DFT results

MnRh2WO8 (space group P2/m) by MACE-MPA-0 (machine-learned potential) -> G_Hill 56.68 GPa, VRH-averaged elastic modulus E 153.1 GPa, Voigt-Reuss-Hill Poisson ratio ν_VRH 0.350, longitudinal sound speed in the polycrystalline material 5.933 km s⁻¹, S-wave velocity of the polycrystalline material 2.848 km s⁻¹, ΘD (elastic) 424.4 K